Crystal	Case	Method	Remark	Result
α-cristobalite SiO2(101) at a surface fluorine density of 4.9 nm⁻²	ligand transfer F* + HCl → Cl* + HF, which hands Cl to a top Si atom (originally bonded to 3 O and 1 F), surface unit cell of 1.63 nm²	r²SCAN+rVV10	not checked against measurements	adsorption energy before reaction (negative if bound) -0.21 eV; reaction energy (from the separated reactants to the separated products) 0.54 eV; reaction energy (from the separated reactants to the adsorbed products, before desorption) 0.30 eV; desorption energy of the gaseous product 0.24 eV
Si(111) with a monolayer of H (one on each outermost Si atom)	etch step (*Si)Si(OH)3 + HF(g) → *SiH + SiF(OH)3(g) (HF breaking the last Si-Si back bond), 1.15 nm² supercell	HSE06-D3(BJ)//r²SCAN+rVV10 with a CCSD(T) cluster correction	not checked against measurements	adsorption energy before reaction (negative if bound) -0.48 eV; reaction energy (from the separated reactants to the separated products) -1.28 eV; reaction energy (from the separated reactants to the adsorbed products, before desorption) -1.54 eV; desorption energy of the gaseous product 0.26 eV
4H-polytype SiC, (0001) surface with bilayer steps, remaining dangling bonds terminated by H	reaction SiH2Cl2(g) → SiHCl2* + H* (dissociative adsorption; SiHCl2 goes to the C atom and H to the Si atom) at an atom of a step's edge and a top atom bonded to it (bare C and bare Si), surface cell area 2.62 nm²	HSE06-D3(BJ)//r²SCAN+rVV10	not checked against measurements	adsorption energy before reaction (negative if bound) -0.83 eV; reaction energy (from the separated reactants to the product) -2.94 eV
Ge(100)-(2×1), with one Cl on each dimer atom	etch step (*Ge)2(*GeCl)GeCl + HCl(g) → (*Ge)(*GeCl)GeCl2 + *GeH (HCl breaking the Ge-Ge back bond), 1.28 nm² cell	RPBE//r²SCAN+rVV10	not checked against measurements	adsorption energy before reaction (negative if bound) 0.07 eV; reaction energy (from the separated reactants to the product) 1.07 eV
β-Si3N4(0001) (OH: 6.0 nm⁻², NH: 6.0 nm⁻²)	etch step (*N)2(*NH)SiF + HCl(g) → (*N)(*NH)SiClF + *NH (HCl breaking the Si-N back bond (to *N)), 1.50 nm² supercell	rev-vdW-DF2//r²SCAN+rVV10	not checked against measurements; the surface is metastable, as it has a lower form	adsorption energy before reaction (negative if bound) -0.28 eV; reaction energy (from the separated reactants to the product) 1.09 eV; reaction energy (from the separated reactants to the product, at the best site found) 0.57 eV
hydroxylated monoclinic HfO2(-111) surface with terminal and bridging OH densities of 2.3 and 2.3 nm⁻², respectively	reaction O-H* + Zr(NMe2)4 → O-Zr(NMe2)3* + HNMe2 (first ligand exchange), surface cell area 1.31 nm²	ωB97M-V//r²SCAN+rVV10	not checked against measurements	adsorption energy before reaction (negative if bound) -3.41 eV; reaction energy (from the separated reactants to the separated products) -3.75 eV; reaction energy (from the separated reactants to the adsorbed products, before desorption) -3.72 eV
clean Ge(001)-(2×1) with its surface layer replaced by Si	reaction Si2H6(g) → SiH3* + SiH3* (dissociative adsorption; the two halves go to the two atoms of one dimer) at whichever two nearby dimer atoms give the lowest path (bare Si and bare Si), surface cell area 2.56 nm²	HSE06-D3(BJ)//r²SCAN+rVV10	not checked against measurements	adsorption energy before reaction (negative if bound) -0.79 eV; reaction energy (from the separated reactants to the product) -2.73 eV
hydrogen-terminated GaN(0001) surface	reaction NH3(g) + H* → NH2* + H2(g) (exchange with a surface group; the molecule's H atom bonds to the surface group's H atom, and the rest of the molecule stays on the surface) at a surface Ga atom, fractional H surface coverage 0.75, slab supercell with 1.05 nm² surface area per side	RPBE//r²SCAN+rVV10	not checked against measurements	adsorption energy before reaction (negative if bound) -1.22 eV; reaction energy (from the separated reactants to the separated products) -0.06 eV; reaction energy (from the separated reactants to the adsorbed products, before desorption) -0.02 eV; desorption energy of the gaseous product -0.04 eV
AlN(10-10) surface with one NH2 bonded to each topmost Al atom and one H to each topmost N atom	reaction NH2* + H2S → SH* + NH3 (surface group's replacement), 0.93 nm² surface cell	r²SCAN+rVV10	not checked against measurements	adsorption energy before reaction (negative if bound) -0.37 eV; reaction energy (from the separated reactants to the separated products) -0.18 eV; reaction energy (from the separated reactants to the separated products, at the best site found) -0.36 eV; reaction energy (from the separated reactants to the adsorbed products, before desorption) -0.59 eV; desorption energy of the gaseous product 0.42 eV
hydroxylated (0001) surface of wurtzite-type ZnO, bearing 5.6 bridging OH groups per square nanometre	reaction O-H* + SnMe(NMe2)3 → O-SnMe(NMe2)2* + HNMe2 (first ligand exchange), surface cell area 1.08 nm²	r²SCAN+rVV10	not checked against measurements; the polar slab has an unscreened field	adsorption energy before reaction (negative if bound) -2.08 eV; reaction energy (from the separated reactants to the separated products) -1.78 eV; reaction energy (from the separated reactants to the adsorbed products, before desorption) -2.31 eV; desorption energy of the gaseous product 0.53 eV